First-principles data

Calculations on BaSr5S2Se4 (Cm, monoclinic) with DFT (PBEsol) yield a bulk modulus B_0 of 47 GPa.
Calculations on CuSc2ZrO (P4/mmm, tetragonal) with hybrid DFT (HSE06) yield a formation energy from the elements of -1.23 eV atom⁻¹.
Calculations on SrInF6 (Fm-3m, cubic) with hybrid DFT (HSE06) yield a frequency of the lowest Γ-point optical mode (negative values denote imaginary frequencies) of 32.93 cm^-1.
With HSE06+D3, we obtain for CuAuC8N6 (Cm, monoclinic) an ω_max(Γ) of the simulation cell of 2396 cm^-1.